Computed values

PET-MAD-S 1.6 (machine-learned potential) predicts that the (110) surface of TiTaNbRu3 [P4mm] (4.3 Å film) has a surface energy γ of 2.3 J/m^2.
PBEsol gives a Pb4SnSTe4(010) slab [#8] (film thickness 9.1 Å) a surface energy γ of 0.3 J/m^2.
HISS predicts that the (010) surface of Ni3AgSn3 [Cm] (6.1 Å film) (remark: doubtful: it includes the strain energy of another functional's geometry) has a surface energy γ of 1.0 J/m^2.
MACE-MPA-0 (machine-learned potential) gives a NbMo4Cr(101) slab [#123] (film thickness 11.8 Å) a surface energy γ of 3.0 J/m^2.
r2SCAN+D3(BJ)-ATM predicts that a KAg2(10-10) slab [#194] (film thickness 5.0 Å) (remark: doubtful: it includes the strain energy of another functional's geometry) has a surface energy γ of 0.5 J/m^2.
HSE06 gives the (001) surface of RhTaO4 [P2/c] (7.7 Å film) a surface energy γ of 1.8 J/m^2.
r2SCAN predicts that the (100) surface of TaNb2Al9 [C2/m] (8.6 Å film) has a surface energy γ of 2.4 J/m^2.
vdW-DF-cx predicts that a Sc5PtAu4(110) slab [#123] (film thickness 7.1 Å) (remark: doubtful: it includes the strain energy of another functional's geometry) has a surface energy γ of 1.6 J/m^2.
EAM (force field) gives the (110) surface of Ta2Ni3 [P4/nmm] (6.6 Å film) a surface energy γ of 1.9 J/m^2.
PBEsol predicts that the (001) surface of AgBO2 [C2/c] (11.4 Å film) has a surface energy γ of 0.7 J/m^2.
vdW-DF3-opt2 predicts that a MgPb2SSe2(100) slab [#44] (film thickness 10.2 Å) (remark: doubtful: it includes the strain energy of another functional's geometry) has a surface energy γ of 0.7 J/m^2.
HSE06 gives the (110) surface of MgRuNiAl [F-43m] (4.2 Å film) (remark: doubtful: it includes the strain energy of another functional's geometry) a surface energy γ of 1.8 J/m^2.